substitutional Cl on the O site in amorphous Ga-Zn-O (Ga:Zn = 1:2) by HSE06 (relaxed in HSE06) (remark: a learned potential made the glass; not checked against measurements) => standard deviation over sites of the Fermi level, counted upwards from the conduction band minimum, at which the ion takes two electrons and parts into a neutral O vacancy and a distant ion (charge +1) 0.21 eV
Cl_O in amorphous In-Ga-Zn-O (In:Ga:Zn = 5:1:6) by DFT-r2SCAN (remark: a learned potential made the glass; not checked against measurements; some of the neutral vacancies are shallow in r2SCAN, and may ionise in a larger cell) => standard deviation over sites of the Fermi level, counted upwards from the conduction band minimum, at which the ion takes two electrons and parts into a neutral O vacancy and a distant ion (charge +1) 0.34 eV